Simulation summary

Formula, Symmetry, Functional, Result, experiment
IrBe2Al, Fm-3m, GGA-PBEsol, density 9.05 g/cm³; energy above competing phases 288 meV/atom; states at Fermi level 0.35 per eV per atom, -
Sr6CBi2, Fm-3m, r²SCAN, density 5.00 g/cm³; energy above competing phases 119 meV/atom; cohesive energy 3.11 eV/atom, -
marcasite-type FeSe2, Pnnm, r²SCAN, density 7.19 g/cm³; energy above competing phases 21 meV/atom; cohesive energy 3.54 eV/atom, "density = 7.05 g/cm³ (marcasite, from X-ray cell)"
ScTi2W3C6 (scandium titanium tungsten carbide), R3m, GGA-PBEsol, density 10.31 g/cm³; energy above competing phases 20 meV/atom; states at Fermi level 0.22 per eV per atom, -
tantalum monosulfide (TaS), P-6m2, vdW-DF3-opt2, density 11.56 g/cm³; energy above competing phases 181 meV/atom; states at Fermi level 0.62 per eV per atom, TaS (phase not stated): density = 9.2 g/cm³
Zn6Cu11GeSe3S15, P31m, r²SCAN, density 4.64 g/cm³; cohesive energy 3.49 eV/atom; states at Fermi level 0.504 per eV per atom, -
La2Cu2O5 (lanthanum copper oxide), Pnma, r²SCAN+U, density 6.74 g/cm³; energy above competing phases 71 meV/atom, -
cobalt antimony sulfide (CoSbS), Pca21, r²SCAN, density 7.09 g/cm³; cohesive energy 3.75 eV/atom, density = 7.02 g/cm³ (willyamite)
KSr3Ta4O12 (potassium strontium tantalum oxide), P-6m2, r²SCAN, density 7.29 g/cm³; energy above competing phases 179 meV/atom; cohesive energy 6.57 eV/atom; states at Fermi level 0.07 per eV per atom, -
B35 SnCo, -, r²SCAN, density 8.62 g/cm³; energy above competing phases 52 meV/atom; cohesive energy 3.94 eV/atom; states at Fermi level 0.51 per eV per atom, -
ordered Hg0.5Zn0.5O, I-42d, r²SCAN+rVV10, density 8.73 g/cm³; energy above competing phases 99 meV/atom; cohesive energy 2.99 eV/atom; states at Fermi level 0.02 per eV per atom, -
KGaSe2 (potassium gallium selenide), C2/c, revTPSS, density 3.82 g/cm³, -
K2SnSi3O9·H2O, P21/c, r²SCAN, density 3.05 g/cm³; energy above competing phases 8 meV/atom; cohesive energy 5.30 eV/atom, -
TaWC2 (tantalum tungsten carbide), P63/mmc, r²SCAN, density 14.69 g/cm³; cohesive energy 7.99 eV/atom; states at Fermi level 0.32 per eV per atom, -
GeSb2Se4, R3m, r²SCAN+rVV10, density 5.78 g/cm³; energy above competing phases 45 meV/atom; cohesive energy 3.15 eV/atom, -
ZnCaSi7P2, R3m, HSE, density 2.70 g/cm³; energy above competing phases 162 meV/atom, -
G-type lanthanum disilicate, -, r²SCAN, density 4.69 g/cm³; energy above competing phases 5 meV/atom; cohesive energy 6.86 eV/atom, density = 4.85 g/cm³ (monoclinic)
sodium trisulfide (Na2S3), C2/c, r²SCAN+rVV10, density 2.15 g/cm³; cohesive energy 3.11 eV/atom, -
RbZnIn2P3 (rubidium zinc indium phosphide), P42/mmc, r²SCAN, density 4.31 g/cm³; energy above competing phases 34 meV/atom; cohesive energy 2.87 eV/atom, -
Pd5GeSb, P4/mmm, vdW-DF-cx, density 10.76 g/cm³; energy above competing phases 27 meV/atom; states at Fermi level 0.40 per eV per atom, -
Mg3Ta3Nb3O11, P3m1, r²SCAN, density 7.52 g/cm³; energy above competing phases 0 meV/atom; cohesive energy 6.66 eV/atom, -
ordered Sn0.25Ge0.25Si0.5, I212121, r²SCAN, density 4.29 g/cm³; energy above competing phases 66 meV/atom; cohesive energy 4.05 eV/atom, -
Po3Se4, P2/c, r²SCAN+rVV10, density 7.58 g/cm³; cohesive energy 2.57 eV/atom; states at Fermi level 0.418 per eV per atom, -
HfTiN2, I41/amd, r²SCAN, density 9.91 g/cm³; energy above competing phases 39 meV/atom; cohesive energy 7.05 eV/atom; states at Fermi level 0.38 per eV per atom, -
Li3Ta3W2Fe5Ge5, C2, r²SCAN+rVV10, density 11.07 g/cm³; energy above competing phases 131 meV/atom; cohesive energy 5.21 eV/atom, -
Ti3CrCu3HoO12, P1, r²SCAN+U, density 5.73 g/cm³; energy above competing phases 77 meV/atom, -
Ca6BiO6, I4/mmm, rev-vdW-DF2, density 4.53 g/cm³; energy above competing phases 96 meV/atom; states at Fermi level 0.09 per eV per atom, -
B2 W0.5Mo0.5, Pm-3m, r²SCAN, density 14.74 g/cm³; energy above competing phases -5 meV/atom; cohesive energy 6.81 eV/atom; states at Fermi level 0.45 per eV per atom, -
magnesiochromite (magnesium chromite), -, r²SCAN, density 4.42 g/cm³; energy above competing phases -48 meV/atom; cohesive energy 5.50 eV/atom, density = 4.4 g/cm³ (spinel)
CsBiSb (cesium bismuth antimonide), Fmmm, r²SCAN+rVV10, density 5.07 g/cm³; energy above competing phases 124 meV/atom; cohesive energy 2.33 eV/atom, -
α-lead fluoride, Pnma, r²SCAN+rVV10, density 8.72 g/cm³; energy above competing phases -187 meV/atom; cohesive energy 4.22 eV/atom, "density = 8.445 g/cm³ (orthorhombic), cohesive energy = 244.2 kcal/mol (PbCl2 type)"
TaAl5La4Sr4Si2O24, P-42m, r²SCAN, density 6.34 g/cm³; energy above competing phases 79 meV/atom; cohesive energy 6.56 eV/atom, -